{"compound": "CaI₂", "system": "isolated sheet", "method": "GGA-PBEsol", "electron affinity [eV]": 2.9}
{"compound": "As₂Ga₃InN₂(112̄0) surface", "space_group": "R3m, No. 160", "system": "d_slab = 3.6 Å", "method": "HSE12s+SOC", "electron affinity [eV]": 3.5}
{"compound": "AlIn₂P₃(110) surface", "space_group": "Cmc2₁, No. 36", "system": "d_slab = 11.9 Å", "method": "HSE12", "electron affinity [eV]": 3.4}
{"compound": "F₅K₄Rb(010) surface", "space_group": "C2/m, No. 12", "system": "d_slab = 7.6 Å", "method": "r²SCAN", "electron affinity [eV]": 0.4}
{"compound": "CuGaOS", "space_group": "P21/c", "system": "(001) surface, 14.7 Å film", "method": "HSE", "electron affinity [eV]": 3.8}
{"compound": "Cs₂H₆NaSc", "system": "slab cut parallel to the (110) plane, thickness ≈ 9 Å", "method": "HSEsol", "electron affinity [eV]": 1.8}
{"compound": "CsRbHOCl", "space_group": "Cm", "system": "(010) surface, 6.5 Å film", "method": "r²SCAN", "electron affinity [eV]": 1.4}
{"compound": "LaSe2", "space_group": "P21/c", "system": "(001) surface, 16.8 Å film", "method": "LDA", "electron affinity [eV]": 4.0}
{"compound": "GaS₈Ti₂V₂(110) surface", "space_group": "Imm2, No. 44", "system": "d_slab = 14.5 Å", "method": "HSE", "remark": "doubtful", "electron affinity [eV]": 5.2}
{"compound": "TlAsTe2", "space_group": "R3m", "system": "(11-20) surface, 10.4 Å film", "method": "HSE", "electron affinity [eV]": 3.6}
{"compound": "Ag₂Cu₃F₈(110) surface", "space_group": "C2/m, No. 12", "system": "d_slab = 15.3 Å", "method": "optPBE-vdW", "remark": "doubtful: the cells may differ in a second way, such as a distortion that only some of them made, so their differences needn't come from the stated change", "electron affinity [eV]": 6.4}
{"compound": "Br₃La", "system": "slab cut parallel to the (0001) plane, ~11 Å thick, outermost Br replaced by I", "method": "TASK", "electron affinity [eV]": 3.0}
{"compound": "As₂SeTe₂", "system": "neutral antisite tellurium on the selenium sublattice (Te_Se) in a sheet, 60-site supercell", "method": "r²SCAN", "electron affinity [eV]": 4.1}
{"compound": "H₆K₂NiPd(112̄0) surface", "space_group": "P3̄m1, No. 164", "system": "d_slab = 5.6 Å", "method": "GAM", "electron affinity [eV]": 1.8}
{"compound": "Mo₂S₂SeTe", "space_group": "Cm, No. 8", "system": "isolated sheet, 2-layer slab", "method": "LDA", "remark": "doubtful", "electron affinity [eV]": 5.0}
{"compound": "CHf₂N₄(101̄1) surface", "space_group": "P3̄m1, No. 164", "system": "d_slab = 5.7 Å", "method": "r²SCAN", "electron affinity [eV]": 2.6}
{"compound": "Li9BiSb2", "space_group": "Immm", "system": "(001) surface, 20.8 Å film", "method": "TASK", "electron affinity [eV]": 1.8}
{"compound": "Cl₆InRbSn(112̄0) surface", "space_group": "P312, No. 149", "system": "d_slab = 7.0 Å", "method": "r²SCAN", "electron affinity [eV]": 3.2}
{"compound": "Al₂Ga₃P₃Sb₂(100) surface", "space_group": "Imm2, No. 44", "system": "d_slab = 4.0 Å", "method": "r²SCAN", "electron affinity [eV]": 3.7}
{"compound": "LiCrBr4", "system": "sheet", "method": "optPBE-vdW", "electron affinity [eV]": 5.5}
{"compound": "FrPbCO3F", "space_group": "P-6m2", "system": "(11-20) surface, 10.8 Å film", "method": "GGA-PBEsol", "electron affinity [eV]": 2.1}
{"compound": "CdMgO₂(100) surface", "space_group": "Pmmn, No. 59", "system": "d_slab = 9.4 Å", "method": "rVV10", "electron affinity [eV]": 4.7}
{"compound": "Cs₃F₆Ga(112̄0) surface", "space_group": "R3̄, No. 148", "system": "d_slab = 13.4 Å", "method": "GGA-PBEsol", "electron affinity [eV]": 1.5}
{"compound": "Hf3Pt2Se10", "space_group": "C2/m", "system": "sheet, 2 layers", "method": "r²SCAN+D3(BJ)+SOC", "electron affinity [eV]": 4.7}
{"compound": "CdO", "system": "slab cut parallel to the (101) plane, ~10 Å thick, outermost Cd replaced by Hg", "method": "HISS", "electron affinity [eV]": 4.4}
{"compound": "Ga3Al2NP4", "system": "(010) film, about 8 Å thick (on the ordered crystal's own axes), with As for the outermost P", "method": "HSEsol", "electron affinity [eV]": 3.8}
{"compound": "Cd₂Cs₂SnTe₄(010) surface", "space_group": "C2/m, No. 12", "system": "d_slab = 7.0 Å", "method": "GGA-PBEsol", "electron affinity [eV]": 2.3}
{"compound": "Hf2Zr2S7Se", "space_group": "Cm", "system": "sheet, 2 layers", "method": "r²SCAN+D3(BJ)", "electron affinity [eV]": 5.2}
{"compound": "perovskite YGaO3", "space_group": "Pnma", "system": "(100) surface, 8.3 Å film", "method": "HSE", "electron affinity [eV]": 2.9}
{"compound": "AsGaRa(112̄0) surface", "space_group": "P3m1, No. 156", "system": "d_slab = 8.7 Å", "method": "SG4", "electron affinity [eV]": 2.7}
{"compound": "KRhSe₂(101̄0) surface", "space_group": "P3̄m1, No. 164", "system": "d_slab = 16.5 Å", "method": "LDA", "electron affinity [eV]": 3.0}
{"compound": "BaAlSnH", "system": "(11-20) film, about 11 Å thick (on the ordered crystal's own axes)", "method": "GGA-PBEsol", "electron affinity [eV]": 3.6}